## intermetallic TaNb₃W₃Mo (R3m), substitutional vanadium on the Ta site, 1 of 4 replaced
r2SCAN results
lattice parameter a: 4.542 Å
cell length c: 22.34 Å
average distance from the impurity site to the 14 nearest atoms: 2.955 Å
relative variation of the volume per atom: -0.790 %